Simulation summary

With harmonic transition-state theory on RPBE//rev-vdW-DF2, we obtain for the surface step Ru(CH3C(CH)C(CH2)CH3)(CO)3* → Ru(CO)3* + CH3C(CH)C(CH2)CH3* on the Ru(0001) surface (remark: a ligand is bound by another atom than usual) a lg(k_rev/s⁻¹) at 300 °C, site-normalised, unit coverages of 9.1.
With harmonic transition-state theory on r²SCAN+rVV10//rev-vdW-DF2, we obtain for Al(CH3)2ClI* → Al(CH3)2I* + Cl* on θ-CuAl2(101) (Al/Cu-terminated) (remark: the same calculation in rev-vdW-DF2 missed its lab check on barriers; an adsorbate has partly split) a lg(k_rev/s⁻¹) at 300 °C, site-normalised, unit coverages of 7.2.
Calculations on Rh(hfac)* → Rh* + hfac* over Rh(100), hfac being hexafluoroacetylacetonate (hfac: hexafluoroacetylacetonate) with harmonic transition-state theory on rev-vdW-DF2 (remark: this method missed its lab check on barriers) yield a lg(k_rev/s⁻¹) at 300 °C, site-normalised, unit coverages of 8.8.
With harmonic transition-state theory on RPBE//rev-vdW-DF2, we obtain for N2O* dissociation to NO* and N* on Ir(111) with 1.9 preadsorbed methylcyclopentadienyl groups per nm² (1.61 nm² cell) (remark: the barrier may be too high, as the path starts above the reactants' lowest state) a lg(k_rev/s⁻¹) at 300 °C, site-normalised, unit coverages of 1.7 and a decadic logarithm of the reactive sticking coefficient at 300 °C in the absence of blocking by the layer of -8.2.